Compound & Space group & System & Functional & Remark & Result \\
\hline
AuIn & P4/mmm & (110) surface, 10.4 Å film & PBEsol & doubtful & electronic density of states near the Fermi level (within about 0.2 eV) 0.291 states/eV per atom \\
NiAg3 & - & (111) film, about 9 Å thick, with Cu for the outermost Ag & LDA & doubtful & electronic density of states near the Fermi level (within about 0.2 eV) 0.555 states/eV per atom \\
Zn & - & (0001) film, ~7 Å thick, outermost Zn replaced by Ga & r2SCAN+D3(BJ) & - & electronic density of states near the Fermi level (within about 0.2 eV) 0.404 states/eV per atom \\
CoAuSe4 (010) surface & P21/c, monoclinic & d_slab = 9.0 Å & PBE & - & electronic density of states near the Fermi level (within about 0.2 eV) 0.634 states/eV per atom \\
MoNi & - & (101) film, roughly 11 Å in thickness, corresponding to a {111} face of the cubic parent & PBE & - & electronic density of states near the Fermi level (within about 0.2 eV) 1.002 states/eV per atom \\
LaAuGe & P63mc & (11-20) surface, 4.5 Å film & PBEsol & doubtful & electronic density of states near the Fermi level (within about 0.2 eV) 0.429 states/eV per atom \\
In & - & (111) film, about 9 Å thick, with Ag for the outermost In & PBEsol & - & electronic density of states near the Fermi level (within about 0.2 eV) 0.362 states/eV per atom \\
HfMoN2 & P-6m2 & (11-20) surface, 5.9 Å film & PBEsol & - & electronic density of states near the Fermi level (within about 0.2 eV) 0.898 states/eV per atom \\
Ti2CN (11-20) surface & R-3m, rhombohedral & d_slab = 4.5 Å & PBEsol & - & electronic density of states near the Fermi level (within about 0.2 eV) 0.403 states/eV per atom \\
rutile VO2 & P42/mnm, tetragonal & - & RPBE & - & electronic density of states near the Fermi level (within about 0.2 eV) 0.466 states/eV per atom; spin polarization ratio near the Fermi energy 98.51 %; largest local spin magnetic moment μ_spin 1.042 Bohr magnetons \\
HfTiN2 & P4/mmm, tetragonal & - & LDA & - & electronic density of states near the Fermi level (within about 0.2 eV) 0.410 states/eV per atom; average Fermi velocity 7.407 10⁵ m/s \\
W & - & (110) film, ~13 Å thick & PBE & - & electronic density of states near the Fermi level (within about 0.2 eV) 0.612 states/eV per atom \\
WRuO4 (010) surface & Cmmm, orthorhombic & d_slab = 13.7 Å & PBEsol & - & electronic density of states near the Fermi level (within about 0.2 eV) 0.436 states/eV per atom \\
MnTe2 (001) surface & Fd-3m, cubic & d_slab = 10.9 Å & PBE & doubtful & electronic density of states near the Fermi level (within about 0.2 eV) 0.361 states/eV per atom \\
PdNiSi2 (100) surface & Pmn21, orthorhombic & d_slab = 10.2 Å & revPBE & - & electronic density of states near the Fermi level (within about 0.2 eV) 0.381 states/eV per atom \\
Ti2S2Se & P-3m1, trigonal & - & LDA & doubtful & electronic density of states near the Fermi level (within about 0.2 eV) 0.680 states/eV per atom \\
CoCu & R-3m, rhombohedral & - & PBEsol & - & electronic density of states near the Fermi level (within about 0.2 eV) 0.971 states/eV per atom; average Fermi velocity 3.471 10⁵ m/s; spin polarization ratio near the Fermi energy -64.62 %; largest local spin magnetic moment μ_spin 1.645 Bohr magnetons \\
HfTiGeSi3 & C2, monoclinic & - & r2SCAN+D3(BJ)-ATM & - & electronic density of states near the Fermi level (within about 0.2 eV) 0.312 states/eV per atom \\
WMoSi4 (100) surface & C2/m, monoclinic & d_slab = 8.1 Å & RPBE & - & electronic density of states near the Fermi level (within about 0.2 eV) 0.536 states/eV per atom \\
AuGa & - & (001) film, ~10 Å thick, outermost Ga replaced by Sn & PBE & doubtful & electronic density of states near the Fermi level (within about 0.2 eV) 0.352 states/eV per atom \\
TiPtSe2Te2 & Pm, monoclinic & - & r2SCAN+D3(BJ) & - & electronic density of states near the Fermi level (within about 0.2 eV) 0.136 states/eV per atom \\
WTiO4 (010) surface & Cmmm, orthorhombic & d_slab = 13.7 Å & LDA & - & electronic density of states near the Fermi level (within about 0.2 eV) 0.624 states/eV per atom \\
CrB-type CaSi (100) surface & Cmcm, orthorhombic & d_slab = 11.2 Å & r2SCAN & - & electronic density of states near the Fermi level (within about 0.2 eV) 0.423 states/eV per atom \\
Cu2Sb & - & (001) film, ~12 Å thick, outermost Sb replaced by Pb & r2SCAN & - & electronic density of states near the Fermi level (within about 0.2 eV) 0.382 states/eV per atom \\
WMoTe4 & Pmn21, orthorhombic & sheet, 1L & LDA & - & electronic density of states near the Fermi level (within about 0.2 eV) 0.175 states/eV per atom \\
TaNb2C3 (001) surface & I4/mmm, tetragonal & d_slab = 13.5 Å & PW91 & - & electronic density of states near the Fermi level (within about 0.2 eV) 0.326 states/eV per atom \\
Hg3Li & P63/mmc, hexagonal & - & PBE & - & electronic density of states near the Fermi level (within about 0.2 eV) 0.290 states/eV per atom \\
Zr3Ga2 (100) surface & P4/mbm, tetragonal & d_slab = 14.5 Å & LDA & - & electronic density of states near the Fermi level (within about 0.2 eV) 1.218 states/eV per atom \\
VMoGe4 (010) surface & P21/m, monoclinic & d_slab = 3.4 Å & PBE & - & electronic density of states near the Fermi level (within about 0.2 eV) 1.261 states/eV per atom \\
TaInS2 (11-20) surface & P-6m2, hexagonal & d_slab = 9.8 Å & PBE & - & electronic density of states near the Fermi level (within about 0.2 eV) 0.382 states/eV per atom \\
HfWCo2Si2 (010) surface & Pmc21, orthorhombic & d_slab = 21.2 Å & AM05 & - & electronic density of states near the Fermi level (within about 0.2 eV) 0.602 states/eV per atom \\
TaCu (10-10) surface & R-3m, rhombohedral & d_slab = 4.0 Å & PBE & - & electronic density of states near the Fermi level (within about 0.2 eV) 0.926 states/eV per atom \\